DFT results

DFT-LDA predicts that B substituting for C (site 1 of 3) in Hf3Nb3C5 (space group Cm) (6.67% B) has a DOS near E_F (about ±0.4 eV) of 0.315 states/eV per atom.
r²SCAN gives a neutral nitrogen-site vacancy in Hf2CN (space group P-3m1) (36-atom cell) a DOS near E_F (about ±0.4 eV) of 0.280 states/eV per atom.
GGA-PBEsol gives substitutional silver on the gold site in AuScSi (space group P-6m2) (1 in 8) a DOS near E_F (about ±0.4 eV) of 0.359 states/eV per atom.
GGA-PBE predicts that B2 TiRu (space group Pm-3m) has a DOS near E_F (about ±0.4 eV) of 0.297 states/eV per atom.
AM05 gives neutral interstitial nitrogen in fcc Pt (27-atom cell) a DOS near E_F (about ±0.4 eV) of 1.343 states/eV per atom.
GGA-PBE predicts that PtCoSi4 (space group R-3m) has a DOS near E_F (about ±0.4 eV) of 0.202 states/eV per atom.
GGA-PBE predicts that a neutral aluminum-on-tungsten antisite in Al5W (space group P6322) (36-atom cell) has a DOS near E_F (about ±0.4 eV) of 0.292 states/eV per atom.
PW91 predicts that substitutional copper on the iridium site in Ir2CoPdSi8 (space group Cmmm) (1 in 4) has a DOS near E_F (about ±0.4 eV) of 0.224 states/eV per atom.
r²SCAN gives substitutional hafnium on the zirconium site in Ti3ZrN4 (space group Pm-3m) (1 in 4) a DOS near E_F (about ±0.4 eV) of 0.418 states/eV per atom.
GGA-PBE gives substitutional aluminum on the silicon site (site 1 of 5) in W3GeSi5 (space group Cm) (1 in 15) a DOS near E_F (about ±0.4 eV) of 0.179 states/eV per atom.
vdW-DF-cx gives CuNiSb2 (space group P-3m1) a DOS near E_F (about ±0.4 eV) of 0.397 states/eV per atom.
GGA-PBEsol predicts that Al9NbTi2 (space group C2/m) has a DOS near E_F (about ±0.4 eV) of 0.352 states/eV per atom.
GGA-PBEsol gives Ni2Pt3Ru (space group C2/m) a DOS near E_F (about ±0.4 eV) of 1.496 states/eV per atom, a spin polarisation of the electronic states near the Fermi level of -12.08 % and a maximum spin magnetic moment on a single atom of 0.525 μB.
revTPSS gives AlPt3 (space group P4/mbm) a DOS near E_F (about ±0.4 eV) of 0.537 states/eV per atom.
DFT-LDA predicts that a neutral bromine-site vacancy (site 2 of 2) in Ru2Cl3Br3 (space group Amm2) (32-atom cell) (remark: doubtful) has a DOS near E_F (about ±0.4 eV) of 0.651 states/eV per atom.
GGA-PBE gives neutral interstitial boron in TiHfGeSi3 (space group C2) (36-atom cell) a DOS near E_F (about ±0.4 eV) of 0.296 states/eV per atom.
WC gives substitutional antimony on the tin site (next to 3 Ge and 1 Si) in Sn2SiGe3 (space group P3m1) (1 in 8) a DOS near E_F (about ±0.4 eV) of 0.197 states/eV per atom.
SCAN gives Al5Ni2 (space group P63/mmc) a DOS near E_F (about ±0.4 eV) of 0.345 states/eV per atom.
GGA-PBEsol predicts that a neutral Zn vacancy in Pt2AgZn (space group Pmmm) (under +1% of biaxial strain in the (100) plane ({100} on the underlying tetragonal axes), 32-atom cell) has a DOS near E_F (about ±0.4 eV) of 0.468 states/eV per atom.
GGA-PBEsol predicts that a neutral Sn-on-Ge antisite (next to 2 Ge and 2 Sn) in SnGe3 (space group Fmm2) (32-atom cell) has a DOS near E_F (about ±0.4 eV) of 0.113 states/eV per atom.
GGA-PBE predicts that Sb substituting for Ge in Sn2CGe (space group P-4m2) (1 in 8) has a DOS near E_F (about ±0.4 eV) of 0.219 states/eV per atom.
revPBE predicts that Al (space group Fm-3m) has a DOS near E_F (about ±0.4 eV) of 0.419 states/eV per atom.
r²SCAN predicts that GaInTe2 (space group R-3m) has a DOS near E_F (about ±0.4 eV) of 0.403 states/eV per atom.
DFT-LDA predicts that CSi7 (space group Amm2) has a DOS near E_F (about ±0.4 eV) of 0.132 states/eV per atom.
GGA-PBE predicts that substitutional tin on the aluminum site (site 1 of 7) in Os4Al13 (space group C2/m) (7.69% Sn) has a DOS near E_F (about ±0.4 eV) of 0.198 states/eV per atom.
DFT-LDA predicts that ZrHfC2 (space group R-3m) has a DOS near E_F (about ±0.4 eV) of 0.154 states/eV per atom.
GGA-PBE predicts that substitutional copper on the nickel site in Al2NiO4 (space group Fd-3m) (1 in 4) has a DOS near E_F (about ±0.4 eV) of 0.418 states/eV per atom, a spin polarisation of the electronic states near the Fermi level of -90.23 %, a net spin magnetization integrated over the cell of 7 μB and a maximum spin magnetic moment on a single atom of 1.672 μB.
DFT-LDA predicts that substitutional arsenic on the sulfur site in MoVS2Te2 (space group P-6m2) (12.5% As) has a DOS near E_F (about ±0.4 eV) of 0.459 states/eV per atom.
GGA-PBE gives substitutional lanthanum on the tantalum site in a sheet of WTaS4 (1 in 6) a DOS near E_F (about ±0.4 eV) of 0.356 states/eV per atom.
LAK gives Cd3Nb2Sb2P2 (space group Cmm2) a DOS near E_F (about ±0.4 eV) of 0.598 states/eV per atom.
GGA-PBEsol gives Pt substituting for Ni in CoNiCuAl3 (space group C2) (1 in 4) a DOS near E_F (about ±0.4 eV) of 0.417 states/eV per atom.
WC predicts that a neutral N interstitial in HfZrCu2Si4 (space group P4mm) (32-atom cell) has a DOS near E_F (about ±0.4 eV) of 0.298 states/eV per atom.